DFT results

compound & system & method & remark & result \\
\hline
Rh(CH2CHCH2)(CO) adsorbed on Rh(111) & - & RPBE//rev-vdW-DF2 & the same calculation in rev-vdW-DF2 missed its lab check & formation energy (against Rh(s), CH4(g), H2O(g) and H2(g)) 4.81 eV \\
Co(CH2CHCH2)(CO) adsorbate on the Al/Co-terminated CoAl(110) facet & - & RPBE//rev-vdW-DF2 & the same calculation in rev-vdW-DF2 missed its lab check & formation energy (against Co(s), CH4(g), H2O(g) and H2(g)) 5.42 eV \\
two H trapped at one O vacancy in amorphous In–Ga–O with an In:Ga cation ratio of 1:5 & averaged over sites, Fermi level at EC, chemical potentials from ½O2 and ½H2 & DD-PBE0 & a learned potential made the glass; not checked against measurements & formation energy (charge +2) 5.06 eV; formation energy (charge 0) 4.12 eV \\
F on O's site in amorphous In-Ga-Zn oxide (In:Ga:Zn = 1:3:2) & at an O site originally bonded to Ga at 1.85 Å, In at 2.09 Å, In at 2.09 Å, Fermi level at the conduction band minimum, against ½F2 and ½O2 & HSE06 & a learned potential made the glass; not checked against measurements; one site in one model & formation energy (charge +1) -0.41 eV; formation energy (charge -1) 0.01 eV \\
RuO(Me-amd) adsorbed on Ru(0001) & Me-amd: N,N'-dimethylacetamidinate & RPBE//rev-vdW-DF2 & the same calculation in rev-vdW-DF2 missed its lab check & formation energy (against Ru(s), CH4(g), NH3(g), H2O(g) and H2(g)) 6.48 eV \\
Mo(cyclo[CCHCHCHCH])Cp adsorbed on Si-terminated Mo3Si(110) & - & optB88-vdW//rev-vdW-DF2 & the same calculation in rev-vdW-DF2 missed its lab check & formation energy (against Mo(s), CH4(g) and H2(g)) 9.72 eV \\
PH2 adsorbate on the Ni/Si-terminated NiSi(111) facet & - & r²SCAN+rVV10//rev-vdW-DF2 & the same calculation in rev-vdW-DF2 missed its lab check & formation energy (against PH3(g) and H2(g)) -1.27 eV \\
O at an interstitial site in amorphous In-Ga oxide (In:Ga = 1:1 at. ratio) & site of a peroxide dumbbell at defect charge 0, one O lying 1.91 Å from Ga and 2.34 Å from In, its partner 2.13 and 2.28 Å from two In atoms, Fermi level at EC, half of one O2 molecule as reference & DD-PBE0 & a learned potential made the glass; not checked against measurements, and a related check on crystals missed; one site in one model; includes a lasting rearrangement of the glass & formation energy (charge 0) 1.00 eV; formation energy (charge -2) -2.23 eV \\
Cu(vtms) adsorbed on Cu(111) & vtms: vinyltrimethylsilane, SiC5H12 & optB88-vdW//rev-vdW-DF2 & the same calculation in rev-vdW-DF2 missed its lab check & formation energy (against Cu(s), CH4(g), SiH4(g) and H2(g)) 2.45 eV \\
adsorbed SiH2N(CH3)2 on the Si-terminated (011) facet of IrSi (axes chosen so that b < a < c) & - & optB88-vdW//rev-vdW-DF2 & the same calculation in rev-vdW-DF2 missed its lab check; some starts fell apart, so it may be short-lived & formation energy (against CH4(g), NH3(g), SiH4(g) and H2(g)) -0.91 eV \\
Co(CH2CHCH2) adsorbate on the Co/Si-terminated CoSi(100) facet & - & r²SCAN+rVV10//rev-vdW-DF2 & the same calculation in rev-vdW-DF2 missed its lab check; the slab's lower magnetic state isn't used & formation energy (against Co(s), CH4(g) and H2(g)) 2.79 eV \\
Cl at an interstitial site in amorphous Ga-Zn oxide (Ga:Zn = 5:1 at. ratio) & relative to ½Cl2 with EF at the conduction band minimum, for a site whose q = -1 configuration is chloride, Cl bridging two Ga atoms at 2.34 and 2.42 Å & DD-PBE0 & a learned potential made the glass; not checked against measurements; one site in one model & formation energy (charge -1) -1.63 eV \\
substitutional Cl at the O site in amorphous InGaZnO4 & O position, pre-defect bond distances (Å): 1.90 (Ga), 2.13 (Zn), 2.18 (In), 2.25 (In), EC − EF = 0, ref. ½Cl2 and ½O2 & HSE06 & a learned potential made the glass; not checked against measurements; one site in one model; the ion has left its site, so it's more like an interstitial near a neutral vacancy; includes a lasting rearrangement of the glass & formation energy (charge -1) 2.81 eV \\
SiClF2 on Si-terminated CoSi2(111) & - & optB88-vdW//rev-vdW-DF2 & the same calculation in rev-vdW-DF2 missed its lab check & formation energy (against HF(g), SiH4(g), HCl(g) and H2(g)) -4.41 eV \\
amorphous indium gallium oxide (3:1 In:Ga) with one O replaced by F & n-type limit (EF at the CBM), chemical potentials set by ½F2 and ½O2, original first shell of the O site: Ga at 1.95 Å, In at 2.14, 2.26 and 2.45 Å & HISS & a learned potential made the glass; not checked against measurements; one site in one model & formation energy (charge +1) -0.74 eV \\
NH adsorbed on Ru/Si-terminated CsCl-type RuSi(110) & - & optB88-vdW//rev-vdW-DF2 & the same calculation in rev-vdW-DF2 missed its lab check & formation energy (against NH3(g) and H2(g)) -0.13 eV \\